First-principles data

We ran r2SCAN + T-matrix and Boltzmann transport on the Fe interstitial (Fe_{i}) in 4H-silicon carbide (4H polytype, charge -2, no free-carrier scattering, 1e20 defects/cm³, averaged over directions) (remark: this method missed its lab check on dopants that give free carriers; the defect's scattering is probably a little low) and found that its lattice thermal conductivity at 300 K with defect scattering from force-constant changes only (defect mass neglected) is 306 W m⁻¹ K⁻¹.